Calculated properties

Crystal	Symmetry	Case	Theory	Remark	Result	measured
Al4P2AsSb	Cm	-	DFT-PBEsol	doubtful	static k value 11.7	-
Sn₂ZrBa₃O₉	P3̄m1	-	DFT-PBEsol	-	ΔE_f -2.69 eV/atom	-
Bi2SbTe3	P-3m1	-0.8% biaxial strain in the (0001) plane	DFT (r2SCAN)	-	unit cell dimension a 4.718 Å; unit cell dimension c 10.13 Å; density 7.848 g/cm³; nearest-neighbor distance averaged over all atoms 3.194 Å; minimum distance from Sb to its nearest neighbors 3.173 Å; longest Sb bond length in the first coordination shell 3.173 Å	-
CoNi2CuAl4	Pmmm	-	DFT-PBEsol	-	ΔE_f -0.54 eV/atom	-
ordered PtGe₀.₅Si₀.₅	Pmc2₁	-	DFT-PBEsol	-	mean atomic volume 15.6 Å3/atom	-
cubic rubidium hexabromostannate	-	-	DFT (r2SCAN)	-	computed VBM–CBM gap 1.66 eV	-
V2Al9Pb3	P-3m1	-	DFT-PBE	-	net magnetization 0.00 μ_B/atom	-
cadmium metagermanate	R3̄	cell parameters taken from MnGeO₃	DFT-PBEsol	-	computed minimum direct band gap 2.360 eV	-
ZrCoAs	F-43m	-	PET-OMat-S (machine-learned potential)	-	longitudinal sound speed in the polycrystalline material 5.698 km/s; aggregate shear-wave velocity V_S 3.329 km/s; Debye temperature derived from elastic moduli 431.2 K	-
HfZrCN	P3m1	on the lattice of HfMoCN	DFT-PBE	-	computed VBM–CBM gap 0.00 eV	-
sodium disilicate	P4/mmm	-	DFT (r2SCAN)	doubtful: it includes the strain energy of another functional's geometry	ΔE_f -2.45 eV/atom	Na2Si2O5 (SOL-A): formation enthalpy = -590.36 kcal/mol, or -2.8445 eV/atom (298 K)
Pb2ZrSnO6	I4mm	-	DFT-PBE	-	mean atomic volume 14.6 Å3/atom	-